Simulation summary

formula	case	method	remark	initial-state O 1s binding-energy shift (relative to its element's mean in the defect-free film) [eV]	initial-state O 1s binding-energy shift (relative to the same atom without the defect) [eV]
a-InGaZnO4	O atom (bonded to 2 In and 1 Ga; 3.49 Å from the defect) at interstitial H (charge +1; as a hydroxyl; nearest metals Zn at 2.5 Å, Zn at 2.5 Å, In at 2.6 Å, In at 2.8 Å and In at 3.1 Å)	DFT (r2SCAN)	not checked against measurements; a learned potential made the glass; includes a lasting rearrangement of the glass; without the cell's charged background, about 0.2 eV higher per unit of positive charge; with the core hole its sign may differ	-0.30	0.10